Relaxed structures from a DFT study of these cases:
- a Se vacancy with added 2 F near the interface of amorphous Al2O3 on monolayer WSe2
- a Se vacancy near the interface of amorphous Al2O3 on monolayer WSe2

They can include metastable forms and reference structures, such as a clean host or a free molecule. Learned potentials proposed many of the starting structures, and made any amorphous part.

A periodic cell (Al64F2H8O100Se31W16, charge -2), relaxed in r2SCAN+rVV10:
221
Lattice="13.1978 0 0 0 11.4296 0 0 0 19.3007" pbc="T T T"
Se 10.383 0.956 1.343
Se 3.746 0.949 1.528
Se 7.083 0.948 1.469
Se 2.103 3.809 1.516
Se 5.402 3.813 1.496
Se 8.73 3.837 1.474
Se 11.99 3.856 1.538
Se 0.45 6.684 1.518
Se 3.753 6.661 1.5
Se 7.067 6.678 1.479
Se 10.363 6.729 1.526
Se 2.111 9.538 1.523
Se 5.404 9.54 1.489
Se 8.716 9.575 1.467
Se 12.024 9.581 1.514
Se 0.46 0.894 1.568
W 8.818 0.089 3.082
W 11.89 0.076 3.149
W 10.345 2.756 3.079
W 7.088 2.861 3.13
W 7.066 8.593 3.135
W 5.432 0.011 3.166
W 0.446 2.851 3.173
W 3.76 2.861 3.184
W 2.101 5.716 3.178
W 5.424 5.723 3.159
W 8.721 5.738 3.157
W 11.992 5.753 3.191
W 0.467 8.581 3.183
W 3.765 8.568 3.162
W 10.359 8.631 3.167
W 2.121 11.418 3.221
Se 0.374 0.957 4.837
Se 7.174 0.972 4.796
Se 2.093 3.807 4.849
Se 5.445 3.81 4.822
Se 8.754 3.761 4.779
Se 11.947 3.76 4.792
Se 3.77 6.658 4.828
Se 7.078 6.692 4.823
Se 10.342 6.719 4.847
Se 5.423 9.53 4.813
Se 8.723 9.628 4.773
Se 11.989 9.593 4.818
Se 3.79 0.964 4.863
Se 0.447 6.667 4.856
Se 2.125 9.498 4.857
F 10.468 0.317 5.758
F 10.378 2.71 6.821
H 1.54 8.187 7.121
Al 10.607 1.103 7.24
H 1.632 0.167 7.423
H 7.429 8.655 7.542
H 9.515 6.372 7.64
O 6.826 9.391 7.735
O 9.429 9.768 7.732
O 12.259 0.783 7.845
O 1.46 10.747 7.873
O 1.486 2.112 7.972
O 9.524 5.473 7.985
O 1.423 7.797 7.999
O 12.038 6.309 8.127
O 4.266 7.44 8.124
O 7.057 3.248 8.208
O 6.894 5.933 8.157
O 12.203 9.134 8.197
O 9.22 0.834 8.255
O 4.346 1.861 8.435
Al 8.129 10.742 8.378
O 6.782 0.517 8.454
Al 5.314 8.876 8.532
Al 13.063 2.232 8.585
O 12.118 3.607 8.628
O 4.383 4.668 8.559
O 4.277 10.294 8.638
Al 5.399 3.252 8.707
Al 8.021 4.75 8.718
Al 11.133 4.978 8.734
Al 12.92 7.606 8.672
Al 12.942 10.709 8.693
Al 8.152 2.026 8.943
Al 5.415 6.234 8.903
Al 10.597 9.527 8.949
Al 5.16 0.374 9.035
Al 2.77 7.338 9.047
Al 2.694 1.969 9.145
O 9.303 3.449 9.294
Al 2.45 10.295 9.381
O 2.304 5.858 9.841
O 5.986 7.926 9.829
O 11.503 10.849 9.858
O 10.021 8.26 9.995
O 0.782 10.025 10.043
O 2.762 0.455 10.102
Al 3.59 4.626 10.207
O 2.973 8.664 10.224
O 8.367 10.401 10.167
O 0.028 1.666 10.318
O 0.088 7.406 10.449
O 2.521 3.178 10.463
O 5.424 3.28 10.527
O 10.718 5.412 10.568
O 7.837 1.699 10.656
O 7.755 4.854 10.663
O 4.978 5.814 10.659
O 5.174 0.568 10.781
Al 9.385 4.131 10.906
Al 0.994 5.961 11.114
Al 8.651 8.899 11.144
Al 11.965 0.616 11.163
O 0.093 4.416 11.326
Al 10.777 7.211 11.307
Al 8.622 0.225 11.448
Al 0.004 9.22 11.423
Al 6.253 1.774 11.533
Al 0.926 2.754 11.55
Al 6.147 4.663 11.549
Al 5.846 7.614 11.525
Al 3.59 0.556 11.721
O 10.277 0.879 11.741
O 9.119 7.347 11.963
Al 3.065 8.636 12.011
O 11.577 8.745 11.963
O 6.975 8.874 12.048
O 10.394 3.435 12.17
Al 11.722 4.647 12.19
O 12.713 10.81 12.307
O 3.681 10.306 12.45
O 2.058 6.143 12.458
O 9.142 10.013 12.548
O 7.142 0.387 12.582
O 1.922 0.937 12.611
O 6.527 6.272 12.629
O 4.446 7.719 12.626
O 1.379 8.82 12.555
O 12.58 1.821 12.721
O 6.667 3.246 12.676
O 11.675 6.368 12.681
O 4.338 1.842 12.844
O 4.541 4.702 13.047
O 1.826 3.398 13.093
Al 8.182 6.709 13.234
Al 10.874 9.915 13.181
Al 10.63 1.861 13.283
Al 0.361 0.466 13.517
O 8.84 5.192 13.638
Al 7.472 9.625 13.614
Al 2.667 5.061 13.708
Al 5.057 6.378 13.791
Al 2.777 1.91 13.937
O 8.77 2.179 13.869
Al 5.233 3.154 13.937
Al 7.983 3.755 13.932
O 12.206 4.206 13.852
O 10.86 0.006 14.132
Al 7.554 0.961 14.174
Al 4 10.339 14.181
Al 11.824 7.011 14.307
Al 1.226 8.931 14.292
Al 0.494 3.498 14.382
O 7.951 8.032 14.39
O 10.976 8.61 14.485
O 5.623 9.922 14.672
O 3.606 6.154 14.83
O 0.544 10.502 14.756
O 7.987 10.84 14.839
O 3.374 0.412 14.918
O 0.989 1.823 14.903
O 6.54 4.197 14.916
O 0.249 7.609 14.948
O 2.924 9.057 14.869
O 6.164 1.715 14.963
O 11.024 2.26 15.042
O 3.701 3.15 14.988
O 1.429 4.873 15.025
Al 11.238 4.015 15.373
O 5.908 6.882 15.435
O 11.181 5.904 15.544
Al 10.692 0.595 15.806
O 9.509 4.115 16.079
Al 7.615 7.58 16.112
Al 10.607 8.873 16.215
O 12.85 3.575 16.259
Al 4.457 6.387 16.333
Al 5.815 10.095 16.443
O 9.027 1.142 16.516
O 12.304 0.475 16.606
Al 6.667 4.636 16.598
O 9.446 7.641 16.609
O 9.975 10.412 16.617
Al 0.256 10.527 16.581
Al 8.286 10.857 16.596
Al 3.268 0.481 16.687
Al 6.135 1.709 16.733
Al 0.339 1.82 16.687
Al 3.678 3.442 16.739
Al 0.94 4.777 16.705
Al 9.707 5.869 16.714
Al 3.085 8.919 16.681
Al 0.243 7.76 16.774
O 7.802 5.92 16.917
O 12.211 9.018 16.946
O 7.223 9.156 16.865
O 4.888 4.762 17.025
O 1.402 9.12 17.037
O 4.115 10.345 17.01
O 6.644 0.097 17.134
O 1.565 0.461 17.125
Al 9.03 2.763 17.114
O 4.386 1.834 17.203
O 7.204 3.045 17.31
O 2.075 3.59 17.354
O 3.833 7.57 17.36
O 0.468 6.231 17.482
O 10.569 5.438 18.202
O 10.334 2.83 18.285
H 11.466 5.786 18.265
O 12.856 2.19 18.404
H 11.845 2.381 18.363
H 10.516 3.802 18.408
H 0.061 2.91 18.908

A periodic cell (Al64F2H8O100Se31W16, charge -1, net moment 1 μB), relaxed in r2SCAN+rVV10:
221
Lattice="13.1978 0 0 0 11.4296 0 0 0 19.3007" pbc="T T T"
Se 6.999 1.082 1.53
Se 8.654 3.982 1.531
Se 3.681 6.787 1.543
Se 6.993 6.812 1.534
Se 5.336 9.674 1.548
Se 8.647 9.697 1.542
Se 3.668 1.077 1.591
Se 10.328 1.087 1.619
Se 2.016 3.918 1.588
Se 5.336 3.934 1.562
Se 11.936 3.975 1.601
Se 0.382 6.818 1.569
Se 10.291 6.865 1.589
Se 2.031 9.672 1.588
Se 11.951 9.727 1.632
Se 0.361 1.016 1.696
W 5.355 0.148 3.233
W 8.639 0.179 3.19
W 3.688 2.986 3.248
W 7.025 2.99 3.206
W 10.255 3.01 3.192
W 2.035 5.843 3.227
W 5.348 5.855 3.211
W 8.635 5.872 3.223
W 11.933 5.883 3.247
W 3.695 8.691 3.214
W 6.993 8.718 3.201
W 2.065 0.115 3.304
W 0.373 2.981 3.279
W 0.403 8.693 3.262
W 10.287 8.757 3.26
W 11.893 0.139 3.371
Se 3.73 1.096 4.934
Se 7.049 1.112 4.894
Se 2.04 3.948 4.923
Se 5.369 3.947 4.882
Se 8.648 3.941 4.88
Se 11.895 3.948 4.888
Se 0.393 6.775 4.915
Se 3.698 6.784 4.879
Se 6.989 6.822 4.884
Se 10.271 6.834 4.912
Se 2.076 9.611 4.922
Se 11.958 9.614 4.947
Se 5.344 9.654 4.872
Se 8.624 9.722 4.863
Se 0.402 1.09 4.959
F 10.595 0.582 5.401
F 10.368 2.705 6.745
Al 10.622 1.09 7.107
H 1.556 8.238 7.145
H 1.629 0.191 7.481
H 7.435 8.538 7.577
H 9.531 6.36 7.672
O 6.865 9.31 7.724
O 9.501 9.769 7.661
O 12.239 0.736 7.765
O 1.494 2.039 7.944
O 1.464 10.734 7.869
O 9.545 5.444 7.972
O 1.443 7.784 7.992
O 9.195 0.808 8.058
O 6.908 5.888 8.125
O 12.072 6.275 8.086
O 4.285 7.397 8.11
O 7.071 3.202 8.159
O 12.22 9.1 8.188
Al 8.149 10.689 8.316
O 6.789 0.442 8.414
O 4.359 1.814 8.407
Al 13.063 2.182 8.548
O 12.13 3.565 8.544
O 4.395 4.617 8.53
Al 5.331 8.831 8.527
O 4.29 10.245 8.616
Al 5.416 3.204 8.683
Al 8.038 4.705 8.692
Al 11.166 4.95 8.704
Al 12.938 7.572 8.663
Al 12.951 10.675 8.682
Al 8.176 1.979 8.872
Al 5.431 6.184 8.885
Al 10.612 9.507 8.937
Al 5.17 0.325 9.016
Al 2.789 7.306 9.035
Al 2.709 1.926 9.124
O 9.326 3.392 9.246
Al 2.457 10.254 9.377
O 2.305 5.821 9.806
O 6.008 7.871 9.813
O 11.511 10.839 9.827
O 10.039 8.211 9.953
O 0.789 9.985 10.034
O 2.782 0.416 10.084
O 8.444 10.362 10.104
Al 3.587 4.594 10.173
O 2.99 8.627 10.214
O 0.033 1.621 10.274
O 2.531 3.139 10.432
O 0.097 7.358 10.436
O 5.472 3.219 10.492
O 10.746 5.366 10.532
O 7.877 1.634 10.585
O 7.782 4.801 10.628
O 4.985 5.754 10.63
O 5.198 0.526 10.76
Al 9.415 4.077 10.86
Al 1.008 5.913 11.095
Al 8.684 8.859 11.115
Al 11.982 0.584 11.151
O 0.105 4.368 11.303
Al 10.8 7.167 11.279
Al 8.659 0.179 11.412
Al 0.023 9.173 11.415
Al 6.302 1.732 11.479
Al 0.935 2.7 11.539
Al 6.164 4.617 11.519
Al 5.88 7.59 11.514
Al 3.613 0.52 11.705
O 10.298 0.852 11.722
O 9.139 7.302 11.931
O 11.587 8.706 11.926
Al 3.085 8.594 12.003
O 7.006 8.858 12.013
O 10.406 3.403 12.149
Al 11.74 4.606 12.18
O 12.717 10.767 12.297
O 2.085 6.095 12.428
O 3.695 10.27 12.432
O 7.181 0.361 12.538
O 1.396 8.776 12.544
O 9.172 9.98 12.512
O 1.926 0.907 12.584
O 6.696 3.198 12.641
O 6.559 6.235 12.595
O 4.476 7.681 12.605
O 12.601 1.786 12.682
O 11.687 6.328 12.665
O 4.34 1.806 12.826
O 4.574 4.658 13.019
O 1.839 3.363 13.077
Al 8.213 6.668 13.215
Al 10.907 9.883 13.157
Al 10.643 1.827 13.271
Al 0.371 0.431 13.505
Al 7.503 9.591 13.589
Al 2.691 5.02 13.689
O 8.866 5.16 13.658
O 12.227 4.171 13.843
Al 5.087 6.331 13.764
Al 2.788 1.875 13.916
O 8.793 2.148 13.86
Al 5.249 3.106 13.907
Al 7.997 3.719 13.894
Al 7.57 0.93 14.137
O 10.884 11.406 14.113
Al 4.018 10.307 14.163
Al 11.846 6.967 14.297
Al 1.243 8.895 14.282
Al 0.518 3.469 14.373
O 7.976 8.001 14.361
O 11.006 8.573 14.46
O 5.644 9.894 14.647
O 0.559 10.467 14.744
O 3.633 6.115 14.802
O 8.012 10.815 14.809
O 3.38 0.376 14.898
O 6.177 1.672 14.931
O 0.994 1.787 14.887
O 6.559 4.151 14.887
O 0.271 7.569 14.939
O 2.943 9.021 14.85
O 11.054 2.225 15.025
O 3.715 3.117 14.966
O 1.454 4.841 15.015
Al 11.262 3.981 15.37
O 5.939 6.836 15.407
O 11.215 5.869 15.553
Al 10.714 0.561 15.79
O 9.569 4.075 16.124
Al 7.642 7.543 16.086
Al 10.631 8.836 16.19
O 12.875 3.544 16.26
Al 4.483 6.353 16.305
Al 5.837 10.064 16.417
O 9.064 1.11 16.521
O 12.319 0.443 16.61
Al 6.688 4.604 16.566
O 9.469 7.606 16.587
O 9.996 10.374 16.587
Al 0.273 10.494 16.57
Al 8.31 10.827 16.568
Al 3.282 0.45 16.666
Al 6.151 1.675 16.702
Al 0.348 1.789 16.68
Al 3.697 3.411 16.717
Al 0.969 4.75 16.698
Al 9.736 5.835 16.73
Al 3.108 8.885 16.66
Al 0.264 7.724 16.764
O 7.245 9.123 16.837
O 7.826 5.883 16.902
O 12.232 8.983 16.936
O 4.911 4.729 17.001
O 1.425 9.088 17.026
O 4.136 10.315 16.99
O 6.668 0.066 17.111
O 1.58 0.436 17.119
Al 9.044 2.727 17.134
O 4.404 1.8 17.181
O 7.216 3.01 17.29
O 3.864 7.537 17.336
O 2.103 3.566 17.354
O 0.5 6.201 17.486
O 10.56 5.45 18.258
H 11.471 5.765 18.299
O 12.859 2.181 18.422
H 11.851 2.352 18.398
O 10.278 2.796 18.387
H 10.466 3.766 18.495
H 0.061 2.934 18.877

A periodic cell (Al64F2H8O100Se31W16, charge -3, net moment 1 μB), relaxed in r2SCAN+rVV10:
221
Lattice="13.1978 0 0 0 11.4296 0 0 0 19.3007" pbc="T T T"
Se 10.552 0.982 1.325
Se 7.225 1.009 1.432
Se 7.215 6.728 1.449
Se 12.178 9.576 1.442
Se 0.668 0.973 1.496
Se 3.906 1.008 1.496
Se 2.242 3.867 1.495
Se 5.534 3.875 1.463
Se 8.856 3.892 1.452
Se 12.115 3.888 1.535
Se 0.596 6.717 1.504
Se 3.897 6.713 1.476
Se 10.512 6.773 1.514
Se 2.26 9.586 1.485
Se 5.552 9.596 1.456
Se 8.865 9.638 1.452
W 12.133 0.081 3.049
W 5.584 0.071 3.133
W 8.942 0.206 3.064
W 10.414 2.778 3.068
W 7.207 2.923 3.102
W 5.568 5.779 3.133
W 8.858 5.785 3.134
W 0.612 8.631 3.146
W 3.912 8.626 3.128
W 7.206 8.642 3.098
W 10.514 8.683 3.137
W 2.274 0.046 3.177
W 0.598 2.89 3.15
W 3.901 2.92 3.156
W 2.253 5.767 3.159
W 12.136 5.793 3.176
Se 8.857 9.696 4.722
Se 0.526 0.992 4.801
Se 3.937 1.015 4.827
Se 7.305 1.046 4.788
Se 8.862 3.814 4.77
Se 12.061 3.778 4.762
Se 2.234 3.855 4.827
Se 5.575 3.871 4.798
Se 0.597 6.726 4.831
Se 3.919 6.721 4.802
Se 7.221 6.75 4.796
Se 10.483 6.772 4.821
Se 2.271 9.558 4.817
Se 5.57 9.587 4.775
Se 12.143 9.658 4.777
F 10.489 0.254 5.826
F 10.403 2.709 6.833
H 1.471 7.717 7.042
H 1.619 0.074 7.328
Al 10.598 1.103 7.256
H 7.4 8.681 7.508
H 9.488 6.343 7.597
O 6.79 9.4 7.742
O 9.385 9.744 7.759
O 12.247 0.782 7.875
O 1.432 10.73 7.882
O 1.458 2.162 7.999
O 9.493 5.462 7.987
O 1.39 7.734 8.01
O 12.009 6.292 8.15
O 4.23 7.427 8.14
O 7.024 3.241 8.223
O 6.863 5.925 8.168
O 12.17 9.115 8.214
O 9.2 0.832 8.271
Al 8.1 10.74 8.386
O 6.758 0.522 8.473
O 4.314 1.854 8.451
Al 5.284 8.867 8.529
Al 13.038 2.234 8.607
O 4.351 4.664 8.577
Al 5.365 3.248 8.707
O 12.076 3.593 8.699
Al 7.992 4.742 8.717
Al 11.095 4.966 8.744
Al 12.89 7.59 8.687
O 4.252 10.287 8.651
Al 12.915 10.696 8.689
Al 5.384 6.226 8.908
Al 5.133 0.368 9.044
Al 8.118 2.015 8.95
Al 10.568 9.512 8.957
Al 2.739 7.31 9.068
Al 2.661 1.961 9.158
O 9.267 3.444 9.302
Al 2.422 10.284 9.375
O 5.957 7.926 9.833
O 2.3 5.836 9.894
O 11.475 10.833 9.867
O 9.983 8.256 10.014
O 0.754 10.011 10.042
O 2.728 0.442 10.11
Al 3.589 4.597 10.241
O 2.934 8.651 10.228
O 8.318 10.4 10.181
O 0.005 1.657 10.342
O 2.503 3.157 10.495
O 5.376 3.289 10.538
O 0.068 7.398 10.465
O 10.676 5.408 10.582
O 7.802 1.702 10.671
O 7.725 4.849 10.674
O 4.965 5.818 10.672
O 5.139 0.569 10.791
Al 9.351 4.122 10.915
Al 0.967 5.952 11.136
Al 8.605 8.894 11.149
Al 11.934 0.604 11.167
O 0.064 4.409 11.343
Al 10.733 7.204 11.32
Al 13.168 9.215 11.425
Al 8.582 0.221 11.457
Al 6.217 1.769 11.548
Al 5.803 7.594 11.524
Al 0.902 2.748 11.56
Al 6.129 4.66 11.557
Al 3.552 0.551 11.728
O 10.243 0.866 11.745
O 9.075 7.343 11.974
Al 3.026 8.634 12.015
O 11.544 8.735 11.975
O 6.928 8.859 12.058
O 10.363 3.422 12.173
Al 11.686 4.638 12.195
O 12.684 10.803 12.309
O 1.998 6.148 12.501
O 3.647 10.301 12.458
O 7.102 0.381 12.593
O 1.886 0.929 12.623
O 6.485 6.261 12.645
O 4.403 7.709 12.629
O 1.343 8.821 12.562
O 9.098 10.002 12.557
O 12.537 1.809 12.744
O 6.626 3.243 12.687
O 11.632 6.359 12.69
O 4.3 1.835 12.855
O 1.785 3.389 13.109
O 4.489 4.696 13.054
Al 8.139 6.7 13.241
Al 10.829 9.901 13.19
Al 10.597 1.85 13.286
Al 0.323 0.455 13.527
O 8.799 5.181 13.629
Al 7.427 9.612 13.621
Al 2.618 5.052 13.728
Al 5.008 6.371 13.798
O 8.729 2.17 13.864
Al 5.192 3.149 13.944
O 12.164 4.199 13.861
Al 2.736 1.901 13.951
Al 7.949 3.748 13.955
O 10.817 11.422 14.137
Al 7.52 0.951 14.187
Al 3.958 10.33 14.191
Al 11.779 7 14.316
Al 1.184 8.917 14.299
Al 0.447 3.483 14.396
O 7.906 8.02 14.398
O 10.926 8.596 14.493
O 5.579 9.909 14.682
O 3.56 6.146 14.841
O 0.503 10.488 14.761
O 7.943 10.823 14.845
O 3.335 0.402 14.929
O 0.955 1.811 14.915
O 6.494 4.193 14.924
O 2.882 9.046 14.878
O 6.128 1.709 14.97
O 10.975 2.249 15.045
O 3.662 3.142 14.997
O 1.386 4.856 15.044
O 0.203 7.597 14.954
Al 11.189 4.003 15.379
O 5.857 6.879 15.441
O 11.128 5.89 15.546
Al 10.65 0.585 15.81
O 9.44 4.102 16.056
Al 7.566 7.57 16.119
Al 10.559 8.862 16.224
O 12.798 3.562 16.262
Al 4.411 6.377 16.342
O 8.971 1.13 16.498
Al 5.769 10.081 16.454
O 12.265 0.466 16.599
Al 6.614 4.623 16.61
O 9.398 7.628 16.613
O 9.931 10.404 16.621
Al 0.211 10.517 16.589
Al 8.241 10.844 16.605
Al 3.224 0.467 16.701
Al 6.09 1.696 16.742
Al 0.308 1.813 16.709
Al 3.626 3.424 16.749
Al 0.887 4.754 16.722
Al 9.65 5.854 16.711
Al 3.038 8.909 16.693
Al 0.198 7.747 16.783
O 7.749 5.91 16.914
O 12.166 9.005 16.946
O 7.18 9.145 16.871
O 4.835 4.749 17.03
O 1.356 9.107 17.039
O 4.071 10.332 17.017
O 6.597 0.083 17.137
O 1.522 0.44 17.131
Al 8.978 2.749 17.105
O 4.342 1.821 17.206
O 7.156 3.033 17.312
O 2.012 3.539 17.344
O 3.788 7.56 17.367
O 0.433 6.219 17.482
O 10.304 2.804 18.241
O 10.492 5.398 18.191
H 11.775 2.338 18.345
H 11.355 5.797 18.34
O 12.79 2.161 18.402
H 10.481 3.773 18.392
H 13.154 2.87 18.954

A periodic cell (Al64F2H8O100Se31W16, charge -1, net moment 1 μB), relaxed in r2SCAN+rVV10:
221
Lattice="13.1978 0 0 0 11.4296 0 0 0 19.3007" pbc="T T T"
Se 7.784 1.391 1.325
Se 9.486 9.869 1.322
Se 1.279 1.351 1.435
Se 4.521 1.376 1.403
Se 2.896 4.229 1.434
Se 6.208 4.22 1.439
Se 7.862 7.037 1.415
Se 4.556 7.055 1.42
Se 2.892 9.934 1.422
Se 6.193 9.912 1.386
Se 12.812 9.973 1.413
Se 11.105 1.322 1.464
Se 9.521 4.215 1.49
Se 12.778 4.242 1.466
Se 1.246 7.089 1.454
Se 11.157 7.086 1.455
W 9.372 0.344 2.941
W 6.183 0.419 3.033
W 7.867 8.963 3.049
W 2.914 0.414 3.097
W 12.823 0.447 3.076
W 7.862 3.237 3.099
W 11.18 3.227 3.108
W 1.252 3.266 3.107
W 4.547 3.265 3.095
W 2.913 6.126 3.105
W 6.21 6.123 3.101
W 9.505 6.124 3.118
W 12.797 6.136 3.128
W 1.238 9.013 3.101
W 4.551 8.968 3.067
W 11.144 9.024 3.076
F 11.544 1.514 4.336
Se 7.859 1.313 4.707
Se 6.21 9.943 4.694
Se 9.501 10.001 4.708
Se 1.261 1.362 4.769
Se 4.576 1.355 4.752
Se 2.904 4.216 4.776
Se 6.212 4.208 4.763
Se 9.522 4.183 4.763
Se 12.792 4.203 4.79
Se 1.258 7.101 4.755
Se 4.568 7.081 4.762
Se 7.855 7.094 4.769
Se 11.143 7.12 4.774
Se 2.919 9.931 4.753
Se 12.762 9.999 4.757
F 10.119 1.886 6.198
H 1.212 7.519 7.049
H 1.539 11.067 7.087
H 9.326 6.189 7.533
H 7.232 8.647 7.579
Al 10.592 1.472 7.731
O 9.231 9.804 7.723
O 12.177 0.604 7.802
O 6.618 9.367 7.795
O 1.296 10.489 7.818
O 1.311 2.259 8.007
O 9.27 5.339 7.978
O 1.111 7.482 8.016
O 4.013 7.368 8.126
O 6.65 5.913 8.151
O 11.948 8.856 8.196
O 6.871 3.229 8.315
O 4.161 1.793 8.438
O 11.42 2.99 8.376
O 11.898 5.791 8.358
Al 7.965 10.757 8.432
O 6.637 0.526 8.479
O 9.121 0.911 8.465
Al 5.095 8.797 8.534
Al 12.925 2.068 8.584
O 4.164 4.599 8.587
O 4.093 10.238 8.633
Al 12.756 10.465 8.602
Al 12.614 7.281 8.702
Al 5.191 3.195 8.754
Al 7.754 4.769 8.821
Al 10.701 4.62 8.879
Al 5.169 6.173 8.919
Al 10.38 9.421 8.926
Al 4.996 0.31 9.022
Al 7.945 2.033 9.095
Al 2.518 7.215 9.053
Al 2.51 1.91 9.152
Al 2.272 10.192 9.356
O 9.106 3.513 9.491
O 5.74 7.85 9.836
O 11.335 10.72 9.79
O 2.088 5.754 9.908
O 9.8 8.171 9.99
O 0.589 9.886 9.979
O 2.522 0.37 10.071
O 2.757 8.564 10.204
O 8.164 10.343 10.198
O 12.995 1.623 10.314
Al 3.384 4.527 10.252
O 2.329 3.067 10.514
O 12.99 7.28 10.488
O 5.146 3.226 10.57
O 7.43 4.86 10.679
O 10.466 5.331 10.67
O 4.734 5.766 10.69
O 4.952 0.486 10.766
O 7.596 1.652 10.765
Al 11.778 0.48 11.116
Al 9.05 4.224 11.219
Al 0.762 5.862 11.152
Al 8.437 8.819 11.152
O 13.071 4.299 11.292
Al 10.617 7.149 11.322
Al 12.998 9.147 11.4
Al 8.4 0.153 11.497
Al 5.597 7.507 11.523
Al 5.979 1.674 11.617
Al 0.735 2.645 11.588
Al 5.861 4.592 11.613
Al 3.366 0.473 11.697
O 10.104 0.736 11.728
O 8.957 7.293 11.99
Al 2.844 8.556 11.993
O 6.763 8.744 12.049
O 11.364 8.711 11.985
O 10.265 3.29 12.164
Al 11.531 4.552 12.203
O 12.621 10.758 12.223
O 3.457 10.225 12.431
O 1.8 6.055 12.511
O 1.163 8.718 12.542
O 6.895 0.261 12.62
O 1.741 0.888 12.595
O 4.212 7.649 12.646
O 8.894 9.919 12.581
O 12.423 1.743 12.748
O 6.438 3.153 12.703
O 6.279 6.198 12.668
O 11.507 6.293 12.697
O 4.175 1.745 12.839
O 1.636 3.325 13.115
O 4.337 4.626 13.067
Al 10.473 1.76 13.249
O 8.589 4.947 13.158
Al 7.957 6.59 13.167
Al 10.594 9.787 13.227
Al 0.183 0.365 13.496
Al 7.232 9.499 13.625
Al 2.447 4.981 13.736
O 8.577 2.042 13.821
Al 4.831 6.325 13.826
Al 2.598 1.826 13.941
Al 7.801 3.617 13.939
O 12.034 4.136 13.865
Al 5.047 3.08 13.963
O 10.695 11.323 14.123
Al 7.36 0.841 14.199
Al 3.798 10.231 14.162
Al 11.632 6.922 14.324
Al 1.019 8.826 14.282
Al 0.306 3.398 14.399
O 7.746 7.862 14.388
O 10.753 8.501 14.515
O 5.424 9.801 14.654
O 0.346 10.404 14.742
O 3.193 0.312 14.902
O 0.828 1.733 14.918
O 6.395 4.161 14.909
O 3.39 6.067 14.855
O 2.716 8.96 14.867
O 7.776 10.705 14.851
O 5.989 1.655 14.979
O 10.82 2.164 15.025
O 3.518 3.056 15.002
O 0.045 7.516 14.972
O 1.235 4.769 15.069
Al 11.043 3.912 15.357
O 10.932 5.8 15.513
O 5.679 6.808 15.487
Al 10.502 0.503 15.793
O 9.232 4.037 15.937
Al 7.402 7.484 16.128
Al 10.403 8.786 16.247
O 12.636 3.472 16.272
O 8.801 1.051 16.447
Al 4.229 6.285 16.368
Al 5.619 9.999 16.428
O 12.113 0.39 16.599
Al 6.459 4.552 16.609
O 9.235 7.559 16.631
O 9.78 10.336 16.631
Al 0.059 10.434 16.575
Al 8.086 10.761 16.601
Al 3.074 0.369 16.671
Al 5.929 1.616 16.748
Al 0.168 1.719 16.686
Al 0.721 4.676 16.737
Al 9.495 5.789 16.708
Al 2.876 8.816 16.68
Al 3.461 3.336 16.756
Al 0.041 7.671 16.8
O 7.605 5.827 16.932
O 7.022 9.063 16.869
Al 8.807 2.677 17.029
O 4.68 4.654 17.032
O 12.009 8.93 16.963
O 1.199 9.029 17.047
O 3.923 10.234 16.994
O 6.441 0.002 17.134
O 1.376 0.349 17.118
O 4.176 1.727 17.202
O 6.998 2.958 17.301
O 1.857 3.479 17.381
O 3.565 7.448 17.391
O 0.21 6.128 17.503
H 11.314 5.669 18.149
O 10.119 2.74 18.183
O 10.401 5.351 18.158
H 11.701 2.249 18.339
H 10.324 3.702 18.332
O 12.699 2.082 18.413
H 13.072 2.85 18.874
